Simulation summary

With r²SCAN, we obtain for VPt$_4$ (space group I4/m, No. 87) a shear modulus G of 97.5 GPa, an elastic modulus of 258 GPa, a Poisson coefficient of 0.33, a density of 18.6 g/cm3, a bulk modulus of elasticity of 246 GPa and a universal anisotropy index A^U of 0.53.

With r²SCAN, we obtain for Ca$_3$Y$_2$TaN$_6$ (space group C2/m, No. 12) a bulk modulus of elasticity of 149 GPa.

With r²SCAN, we obtain for MoFe$_3$Ir$_{12}$ (space group P4/mmm, No. 123) a 4d orbital population per Mo atom (occupied states) of 5.1, a DOS-weighted average of E − E$_F$ over occupied Mo 4d states of -3.80 eV, a 3d orbital population per Fe atom (occupied states) of 6.5, a DOS-weighted average of E − E$_F$ over occupied Fe 3d states of -3.60 eV, a 5d orbital population per Ir atom (occupied states) of 7.9 and a DOS-weighted average of E − E$_F$ over occupied Ir 5d states of -3.54 eV.

Calculations on FeRhS$_4$ (space group P2$_1$/c, No. 14) with r²SCAN yield a V/N of 14 Å3/atom.

Calculations on DyRhBi (space group P-62m, No. 189) with r²SCAN yield a ρ × λ (worst axis) of 39.8 ×10⁻¹⁶ Ω m².

Calculations on Nb$_3$Cr$_2$Ru (space group P4/mmm, No. 123) with r²SCAN yield a Cr local moment of 0.81 μB.

Calculations on NaFeTc2O8 (space group C2/m) with r²SCAN+U yield a heat of formation of -1.7 eV/atom.

Calculations on LaRhBN (space group P4/nmm, No. 129) with r²SCAN (remark: metallic, and in good metals electrons carry most of the heat) yield an electronic heat conductivity λ$_e$ at 300 K by the Wiedemann–Franz–Lorenz law of 41 W/m-K, a B/G ratio of 2.38, a P-wave velocity V$_P$ of 5.87 km s⁻¹, a v$_t$ of 3.05 km s⁻¹, a mean sound speed of 3.41 km s⁻¹, a θ$_{Debye}$ of 420 K and a κ$_{min}$ of 1.1 W/m-K.

With r²SCAN, we obtain for Li$_2$CaNbF$_8$ (space group I-4, No. 82) an average QTAIM atomic volume of Li of 3.1 Å3, an average QTAIM atomic volume of Ca of 10.9 Å3, an average QTAIM atomic volume of Nb of 9.8 Å3 and an average QTAIM atomic volume of F of 13.4 Å3.

Calculations on CaSnTe$_2$ (space group P4/mmm, No. 123) with GW (G₀W₀@r²SCAN) yield a theoretical E$_g$ (direct) of 0.62 eV, a QP weight at the VBM of 0.76, a Z(CBM) of 0.76, a theoretical electronic band gap E$_g$ with SOC included of 0.35 eV and a theoretical smallest same-k valence-to-conduction gap with SOC of 0.35 eV.

Calculations on BaLa$_3$Ru (space group Pmmm, No. 47) with r²SCAN yield an average Bader charge of Ba of 0.57 e, an average Bader charge of La of 0.49 e and an average Bader charge of Ru of -2.04 e.

Calculations on RbLiCrO4 (space group P31c) with r²SCAN yield a conduction-band effective mass of 11.00 m₀.